- CoSn (Cmcm): HISS DOS near EF (about ±0.4 eV) 0.353 states/eV per atom, highest Γ-point phonon frequency of the simulation cell 268.9 1/cm
- WVC2 (P31m): MS0 DOS near EF (about ±0.4 eV) 0.340 states/eV per atom
- monoclinic Pb4Se3S5 (Cm): PBEsol DOS near EF (about ±0.4 eV) 0.451 states/eV per atom, highest Γ-point phonon frequency of the simulation cell 250.9 1/cm, formation energy referenced to the Fd-3m phases of PbS2 and PbSe2 2.127 meV atom⁻¹
- IrCoCuAl3 (P4mm): AM05 DOS near EF (about ±0.4 eV) 0.302 states/eV per atom, DOS spin polarization near EF -0.44 %, largest on-site spin moment 0.288 μ_B
- rhombohedral TiYBr6 (R3): BEEF-vdW DOS near EF (about ±0.4 eV) 0.520 states/eV per atom, DOS spin polarization near EF 99.88 %, largest on-site spin moment 0.926 μ_B
- orthorhombic Ni2LiP2 (Fmmm): SOGGA11 DOS near EF (about ±0.4 eV) 0.559 states/eV per atom
- Zr6Cr3NiIr2 (Cmmm): PBEsol DOS near EF (about ±0.4 eV) 0.852 states/eV per atom, DOS spin polarization near EF -29.07 %, modulus of rigidity (Hill average) 62.33 GPa, Young's modulus E in the Hill approximation 166.1 GPa, largest on-site spin moment 1.056 μ_B, isotropic Poisson ratio (VRH) 0.333
- rhombohedral Sn6AuNi5 (R-3), -1.5% biaxial strain in the (0001) plane: vdW-DF-cx DOS near EF (about ±0.4 eV) 0.481 states/eV per atom
- tetragonal Al8Ag2RhTi (P422): HSE12s DOS near EF (about ±0.4 eV) 0.358 states/eV per atom
- rhombohedral Ni2MoSi3 (R3m): HSE06 DOS near EF (about ±0.4 eV) 0.307 states/eV per atom
- Ti6AgAu (Pm-3): HISS DOS near EF (about ±0.4 eV) 0.655 states/eV per atom, modulus of rigidity (Hill average) 60.99 GPa, Young's modulus E in the Hill approximation 160.9 GPa, highest Γ-point phonon frequency of the simulation cell 317.6 1/cm, formation energy referenced to the Pm-3n phases of Ti3Au and Ti3Ag 1.547 meV atom⁻¹, isotropic Poisson ratio (VRH) 0.319
- monoclinic PbSn2GeSe8 (P2/m): rVV10 DOS near EF (about ±0.4 eV) 0.553 states/eV per atom, highest Γ-point phonon frequency of the simulation cell 181.6 1/cm
- monoclinic NiRhHg2Mg2 (C2): HSE06 DOS near EF (about ±0.4 eV) 0.302 states/eV per atom, highest Γ-point phonon frequency of the simulation cell 307.0 1/cm, formation energy referenced to the I422 phases of Mg4RhNi and Hg4RhNi -68.12 meV atom⁻¹
- triclinic Ga (P-1): AM05 DOS near EF (about ±0.4 eV) 0.366 states/eV per atom
- Hf5ZrGa3N3 (Cm): r2SCAN DOS near EF (about ±0.4 eV) 0.333 states/eV per atom, highest Γ-point phonon frequency of the simulation cell 546.5 1/cm, formation energy referenced to the R3m phases of Hf2GaN and Zr2GaN 0.997 meV atom⁻¹
- tetragonal Hf4TeSe3 (I4mm): HSE06+D3(BJ) DOS near EF (about ±0.4 eV) 0.193 states/eV per atom, formation energy referenced to the P4/nmm phases of HfTe and HfSe 8.787 meV atom⁻¹
- tetragonal Ti2Ba3S7 (I4/mmm): PBEsol DOS near EF (about ±0.4 eV) 0.265 states/eV per atom
- TiIr3O8 (R-3): SOGGA DOS near EF (about ±0.4 eV) 0.446 states/eV per atom
- monoclinic Pt3NiTi (Cm): r2SCAN DOS near EF (about ±0.4 eV) 1.142 states/eV per atom, highest Γ-point phonon frequency of the simulation cell 219.3 1/cm, formation energy referenced to the I4/m phases of TiNi4 and TiPt4 -45.99 meV atom⁻¹
- monoclinic Ga2Au2ScLa (C2/m): OFR2 DOS near EF (about ±0.4 eV) 0.525 states/eV per atom
- Ga3Al4P6Sb (R3m): PBEsol DOS near EF (about ±0.4 eV) 0.067 states/eV per atom, modulus of rigidity (Hill average) 41.40 GPa, Young's modulus E in the Hill approximation 105.7 GPa, elastic stiffness c11 139.4 GPa, elastic stiffness c12 50.67 GPa, elastic stiffness c13 43.28 GPa
- Hf3Au (Pm-3n): PBEsol DOS near EF (about ±0.4 eV) 0.948 states/eV per atom, highest Γ-point phonon frequency of the simulation cell 211.7 1/cm
- FeB2 (Pmmn): r2SCAN+SOC DOS near EF (about ±0.4 eV) 0.322 states/eV per atom
- cubic Pb (Fm-3m): WC DOS near EF (about ±0.4 eV) 0.484 states/eV per atom